First-principles data

Crystal	Case	Theory	Remark	Result
clean Si(001)-2×1, strained by −1.5% in its plane	reaction SiHCl3(g) → SiHCl2* + Cl* (dissociative adsorption; the two halves go to the two atoms of one dimer) at whichever two nearby dimer atoms give the lowest path (bare Si and bare Si), 2.29 nm² cell	HSE06-D3(BJ)//r²SCAN+rVV10	not checked against measurements	adsorption energy before reaction (negative if bound) -0.56 eV; reaction energy ΔE, separated reactants → product -2.65 eV
hydroxylated α-cristobalite SiO2(101) with 4.9 single silanols per nm²	reaction O-BCl2* + NH3 → O-BCl(NH2)* + HCl (co-reactant's ligand exchange; following O-H* + BCl3 → O-BCl2* + HCl; the grafted B is bonded to one O of the surface), 1.63 nm² cell	rev-vdW-DF2//r²SCAN+rVV10	not checked against measurements	adsorption energy before reaction (negative if bound) -1.47 eV; overall reaction energy at the best site found, separated reactants to separated products -0.45 eV